Computed values

bixbyite In2O3 (Ia-3), Rh replacing In, neutral defect on the S6 indium site; r²SCAN; on-site spring constant k_min of rhodium in the most compliant direction: 24.1 eV/Å²; Rh self-force constant in the principal direction of intermediate stiffness: 29.6 eV/Å²; on-site IFC of Rh (stiffest axis): 29.6 eV/Å²
zinc-blende SiC, Rh replacing Si, charge state +1; r²SCAN; diagonal element of the isotropic on-site force-constant matrix of Rh: 20.0 eV/Å²